DFT results

We ran HSE06 on Lu2S2Te (Immm) and found that its formation energy from the elements is -2.04 eV per atom.

When cyanogen (Pbca, orthorhombic) (at 0.5 GPa) is calculated with rev-vdW-DF2, the calculated bandgap is 4.31 eV.

We ran mTASK on PdPtSi$_2$ (P4mm, tetragonal) and found that its optical reflectivity at a wavelength of 589 nm is 45.68 %, its n(589 nm) is 3.575, its k at 589 nm is 2.323, its n(193 nm) is 1.987 and its k at 193 nm is 1.953.

When MnSeSN3Cl2 (P-1) is calculated with vdW-DF, the maximum spin magnetic moment on a single atom is 2.198 μ_B.

When MnFe$_4$Co$_2$Pt (I4/mmm, tetragonal) is calculated with MACE-MPA-0 (machine-learned potential), the lowest zone-center optical phonon frequency (negative if imaginary) is 24.23 cm^-1.

When C$_2$H$_6$Hg (P2$_1$/c, monoclinic) (at 1.5 GPa) is calculated with r2SCAN+rVV10, the effective mass of electrons is 0.82 m₀.

When ordered Sn$_{0.25}$Si$_{0.75}$ (P$\bar{4}$m2, tetragonal) is calculated with PBEsol, the elastic constant C$_{44}$ is 55.76 GPa, the Poisson's ratio (Hill) is 0.247, the hardness (Vickers, empirical estimate) is 6.941 GPa, the v$_L$ (polycrystal) is 6.144 km/s, the speed of sound (shear waves, polycrystal) is 3.560 km/s and the Θ$_D$ (elastic) is 412.2 K.

When ScInTa$_2$O$_8$ (P2, monoclinic) is calculated with HSE06, the calculated bandgap is 5.26 eV.

When PbFCl-type gadolinium oxychloride is calculated with sX-LDA, the net magnetic moment μ is 2.33 μB per atom.

We ran rSCAN on K3Na2Br5 (I4/mmm) and found that its harmonic average of the effective mass of holes over crystal directions is 1.488 m₀.

When InSiGe$_2$C$_3$N (Pm, monoclinic) is calculated with TASK, the effective mass of electrons is 0.34 m₀.

We ran r²SCAN on Mn$_3$FeSn$_2$F$_{12}$ (C2, monoclinic) and found that its formation energy from the elements is -2.58 eV per atom.

We ran MACE-MPA-0 (machine-learned potential) on YbNiIn$_2$ (Cmcm, orthorhombic) (-3% uniaxial strain along [010], other dimensions held) and found that its energy difference ΔE with respect to the unstrained lattice is 3.751 meV per atom and its applied uniaxial stress (σ > 0 for tension) is -1.929 GPa.

When La$_6$Bi$_3$PTe$_2$ (C2/m, monoclinic) is calculated with PET-MAD-S 1.6 (machine-learned potential) (remark: without LO-TO splitting), the ω$_{max}$(Γ) is 200 cm^-1.

When tetragonal chromium monoboride (at 5 GPa) is calculated with MVS, the N(E) within ~0.2 eV of E$_F$ is 0.525 states/eV per atom.

We ran PBEsol on FeNi$_6$Cu (P4/mmm, tetragonal) and found that its formation energy from the elements is -0.03 eV per atom.